{"compound": "reaction Ru(C6H6)(chd)* → Ru(cyclo[CCHCHCHCHCH])(chd)* + H* on Al-terminated RuAl(100) precovered with 22.3 Ru per nm²", "system": "1.61 nm² cell, chd: 1,3-cyclohexadiene", "method": "harmonic transition-state theory on optB88-vdW//rev-vdW-DF2", "remark": "the same calculation in rev-vdW-DF2 missed its lab check on clean surfaces' barriers; the surface itself rearranges; an adsorbate's ring lies on the surface, and has nearly left its metal; it may split as it lands; the barrier may be far too high, as the path may not begin at the reactant's lowest pose; the program warned about an electronic state; the search may have missed a lower arrangement of the layer; a lower path, on which other bonds change too, may exist; the barrier may be too low, as DFT didn't follow the whole path; may be too fast, as any rise to the separated fragments isn't counted", "log10 k_fwd (s⁻¹) at 200 °C": -2.9, "log10 k_fwd (s⁻¹) at 300 °C": -0.2, "log10 k_fwd (s⁻¹) at 400 °C": 1.8}
{"compound": "surface step CH3CH2OH* + I* → CH3CH2O* + HI* on an Mo(110) slab carrying 5.3 preadsorbed I atoms per nm²", "system": "supercell area of 1.12 nm²", "method": "harmonic transition-state theory on r2SCAN+rVV10//rev-vdW-DF2", "remark": "the same calculation in rev-vdW-DF2 missed its lab check on clean surfaces' barriers; the layer rearranges into a higher form than its reference, and a lower one may exist", "log10(kf/s⁻¹) at 200 °C, per site at unit coverages": -4.3, "log10(kf/s⁻¹) at 300 °C, per site at unit coverages": -1.4, "log10(kf/s⁻¹) at 400 °C, per site at unit coverages": 0.7, "log10 kb (s⁻¹ per site, unit coverages) at 300 °C": 6.0}
{"compound": "reaction Ir(CH2CHCHCH2)(Cp)* → Ir(CH2CHCHCH2)* + (Cp)* on Ir(211) precovered with 7.7 NH per nm²", "system": "supercell area of 1.82 nm²", "method": "harmonic transition-state theory on RPBE//rev-vdW-DF2", "remark": "may be too fast, as any rise to the separated fragments isn't counted; the reactant is unbound in this method, so this means little", "log10 k_fwd (s⁻¹) at 200 °C": -9.3, "log10 k_fwd (s⁻¹) at 300 °C": -5.6, "log10 k_fwd (s⁻¹) at 400 °C": -3.0}
{"compound": "reaction Ru(CH3)Cp(CO)2* → Ru(CH3)Cp(CO)* + CO* on Ru(0001) precovered with 10.1 H per nm²", "system": "supercell area of 1.59 nm²", "method": "harmonic transition-state theory on r2SCAN+rVV10//rev-vdW-DF2", "remark": "the same calculation in rev-vdW-DF2 missed its lab check on clean surfaces' barriers; the search may have missed a lower arrangement of the layer; may be too fast, as any rise to the separated fragments isn't counted", "log10 k_fwd (s⁻¹) at 200 °C": 10.4, "log10 k_fwd (s⁻¹) at 300 °C": 10.9, "log10 k_fwd (s⁻¹) at 400 °C": 11.2, "decadic logarithm of the reactive sticking coefficient at 300 °C in the absence of blocking by the layer": 0.0}
{"compound": "elementary step BH2Cl* + * → BH2* + Cl* on Rh(100)", "method": "harmonic transition-state theory on optB88-vdW//rev-vdW-DF2", "remark": "the same calculation in rev-vdW-DF2 missed its lab check on barriers", "log10 k_fwd (s⁻¹) at 200 °C": 12.7, "log10 k_fwd (s⁻¹) at 300 °C": 12.7, "log10 k_fwd (s⁻¹) at 400 °C": 12.8, "log10 kb (s⁻¹ per site, unit coverages) at 300 °C": 2.8, "log10 of the reaction probability per incident gas molecule at 300 °C": 0.0}
{"compound": "the reaction SiH4* + I* → SiH3* + HI* on Si-terminated hexagonal MoSi2(10-11)", "method": "harmonic transition-state theory on optB88-vdW//rev-vdW-DF2", "remark": "the same calculation in rev-vdW-DF2 missed its lab check on barriers; the surface itself rearranges; only an estimate, as no saddle converged", "log10(kf/s⁻¹) at 200 °C, per site at unit coverages": -4.5, "log10(kf/s⁻¹) at 300 °C, per site at unit coverages": -1.8, "log10(kf/s⁻¹) at 400 °C, per site at unit coverages": 0.1, "log10 kb (s⁻¹ per site, unit coverages) at 300 °C": 5.9}
{"compound": "reaction Ni(iPr-amd)2* + H* → Ni(iPr-amd)* + HiPr-amd* on Ni/Si-terminated NiSi(111) precovered with 2.6 H per nm²", "system": "1.54 nm² cell, HiPr-amd: N,N'-diisopropylacetamidine, iPr-amd: N,N'-diisopropylacetamidinate", "method": "harmonic transition-state theory on rev-vdW-DF2", "remark": "this method missed its lab check on clean surfaces' barriers; the layer rearranges into a higher form than its reference, and a lower one may exist; a lower path may have been missed; may be too fast, as any rise to the separated fragments isn't counted", "log10(kf/s⁻¹) at 200 °C, per site at unit coverages": 6.3, "log10(kf/s⁻¹) at 300 °C, per site at unit coverages": 7.5, "log10(kf/s⁻¹) at 400 °C, per site at unit coverages": 8.3}
{"compound": "the reaction CCCC(CF)O* → CCCC(C)O* + F* on Al/Cu-terminated θ-CuAl2(101)", "method": "harmonic transition-state theory on optB88-vdW//rev-vdW-DF2", "remark": "the same calculation in rev-vdW-DF2 missed its lab check on barriers; the surface itself rearranges; the barrier may be far too high, as the top wasn't joined to the reactant; no saddle, as the path falls straight to the products", "log10 k_fwd (s⁻¹) at 200 °C": 5.2, "log10 k_fwd (s⁻¹) at 300 °C": 6.6, "log10 k_fwd (s⁻¹) at 400 °C": 7.6}